Computed values

| Compound | Space group | Case | Functional | Remark | Result |
|---|---|---|---|---|---|
| free-standing (100) slab of antipolar orthorhombic (Pbca) Hf0.5Zr0.5O2 with 12 cation layers | - | indexed on a 10.0 × 5.2 × 5.1 Å cell, Hf and Zr in alternate planes, bare | one-shot HSE06 on r2SCAN+rVV10 orbitals and geometries | not checked against measurements | surface energy (mean of both faces) 1.8 J m-2; excess energy over the monoclinic bulk crystal (space group P21/c) 309.4 meV per cation; parent bulk phase energy with the monoclinic (P21/c) bulk set to zero 54.8 meV per cation |
| single Ru adatom on a single pseudomorphic layer of W on Ta(110) | - | - | r2SCAN+rVV10 | the added element's arrangement is assumed | nearest-neighbor W distance at the saddle point of the minimum-barrier hop 2.34 Å; saddle-point height over the outermost atom of the clean surface, lowest-energy hopping path 1.78 Å; q_Bader at the saddle point of the easiest hop -0.58 e; abs(m_s) of the adatom from Hirshfeld partitioning, saddle point of the lowest-barrier hop 0.00 μB |
| gas-phase ion-pair formation e⁻ + SiF3(NEt2) → SiF3⁻ + NEt2⁺ (rearranged) + e⁻ | - | - | B2GP-PLYP-D3(BJ)//ωB97X-D3(BJ) | not checked against measurements | thermochemical onset at 0 K 7.25 eV |
| molybdenum phosphide (MoP) | P-6m2, hexagonal | freestanding NW (wire axis ∥ [2-1-10], D = 1.21 nm), 26 atoms per repeat, as Mo13P13 | r²SCAN | this method missed its lab check on elements' work functions; magnetic here, unlike the bulk, perhaps spuriously | workfunction ϕ 4.51 eV |
| amorphous InGaZnO4 with a low mass density of 4.75 g cm⁻³ | - | Ga atom (bonded to 4 O; 3.85 Å from the defect) at interstitial H (charge -1; as a hydroxyl; nearest metals Zn at 2.5 Å, Zn at 2.5 Å, Zn at 3.2 Å, Ga at 3.6 Å and In at 3.6 Å) | r²SCAN | such values missed their lab check; a learned potential made the glass; metals trap two of the electrons, and in HSE06 such forms are almost never as stable as charge +1 | C_Q(⁷¹Ga) 23.5 MHz; η_Q 0.72 |
| amorphous Ta2O5 with 4.7 OH per nm² | - | HfCl4 adsorbed on a full inhibitor layer of ethanol (bound by EtOH + OH* → C2H5O* + H2O; 4.7 per nm²), 1.27 nm² cell | rev-vdW-DF2//r2SCAN+rVV10 | not checked against measurements; one patch of a glass that a learned potential made; the slab has a lower form | molecular ΔE_ads (negative for binding) -0.38 eV |
| surface reaction CH2CH(O)CHC_ads → CHCH(O)CHC_ads + H_ads on single-crystal Ir(111) | - | - | rev-vdW-DF2 | - | d_TS(C-H), breaking bond 1.56 Å; modulus of the imaginary harmonic frequency of the transition structure on a rigid slab 799 1/cm; net atomic Bader charges summed over the adsorbate in the transition state -0.83 e; ZPE difference between transition state and initial state -0.14 eV |
| an adatom of Ti on the S face on free-standing monolayer MoSSe (Janus 2H) | - | - | rev-vdW-DF2 | not checked against measurements | neutral formation energy referenced to hcp Ti 1.70 eV |